When hexagonal Ta$_2$NbN$_3$ (No. 174) (-0.75% biaxial strain parallel to (0001)) is calculated with r2SCAN, the a is 5.176 angstrom, the unit-cell edge length c is 2.926 angstrom, the ρ is 12.15 g/cm³, the average nearest-neighbor distance ⟨d$_{NN}$⟩ is 2.073 angstrom, the shortest N–neighbor distance in the first coordination shell is 2.027 angstrom and the longest N–X distance (X = first-shell neighbor) is 2.175 angstrom. We ran PBEsol on monoclinic Fe$_5$Co$_3$NiPd (No. 8) (uniaxial strain ε = -0.75% along [010]) and found that its a is 11.88 angstrom, its lattice parameter b is 4.010 angstrom, its unit-cell edge length c is 4.971 angstrom, its ρ is 9.010 g/cm³, its average nearest-neighbor distance ⟨d$_{NN}$⟩ is 2.391 angstrom and its shortest Pd–neighbor distance in the first coordination shell is 2.477 angstrom. When LaNiGa3 (I4mm) (+0.75% uniaxial strain along [001]) is calculated with mBEEF, the DOS within ~0.2 eV of E$_F$ is 0.481 states/eV per atom. We ran LDA on trigonal CaMgPd$_2$Si$_2$ (No. 164) and found that its DOS within ~0.2 eV of E$_F$ is 0.420 states/eV per atom.